First-principles data

When a niobium-for-tantalum substitution (site 1 of 2) in titanium tantalum tungsten nitride TiTa2WN4 in P3m1 (1 out of 8) is calculated with rMS-RPBEl, the near-Fermi-level density of states (DOS, window half-width ≈ 0.4 eV) is 0.245 states/eV per atom. We ran HISS on a (110) slab of scandium indium gallium nitride Sc2In2GaN5 in C2/m (12.1 Å thin film) and found that its valence band maximum below the vacuum level is 5.0 eV. When Zn3Be3SiGe5As12 in C2 is calculated with PET-MAD-S 1.6 (machine-learned potential), the modulus of rigidity (Hill average) is 45.72 GPa, the polycrystalline Young's modulus (Hill) is 112.2 GPa, the max. Γ phonon freq. (computed cell) is 511.7 cm-1, the alloy formation enthalpy from the C2 parent compounds BeZnSi2As4 and BeZnGe2As4 is 0.104 meV per atom, the ν (Hill average) is 0.227 and the isotropic aggregate V_P is 5.105 km s⁻¹. When Zn substituting for Ni in Nb2PtNi in P4/mmm (1 in 8) is calculated with DFT (r2SCAN), the cell parameter a is 3.893 Å, the unit-cell parameter c is 4.028 Å, the average distance from the impurity site to the 12 nearest atoms is 2.814 Å and the relative variation of the volume per atom is 0.686 %.